{"formula": "Sm3Bi4", "sg": "P4/nmm", "xc": "r2SCAN+rVV10", "remark": "4f moments left out", "magnetic moment [μB per atom]": 0.00}